WMoSe3Te [Imm2, orthorhombic], neutral missing Mo atom, 24-atom cell, chemical potentials of the pure elements | optB88-vdW (remark: doubtful: it includes the strain energy of another functional's geometry) | formation energy E_f: 4.37 eV
InGaAlAs3 [P3m1], neutral As-on-Ga antisite, 24-atom cell, from the pure elements | SevenNet-l3i5 (machine-learned potential) | formation energy E_f: 1.19 eV
Cu2AlGaO4 [P-3m1, trigonal], neutral O interstitial, 32-atom cell, chemical potentials of the pure elements | SevenNet-l3i5+D3(BJ) (machine-learned potential) | formation energy E_f: 0.60 eV
InSb3S6 [Cm, monoclinic], neutral S on the Sb site (site 2 of 3), 30-atom cell, chemical potentials of the pure elements | r²SCAN+D4 (remark: doubtful: it includes the strain energy of another functional's geometry) | formation energy E_f: 1.51 eV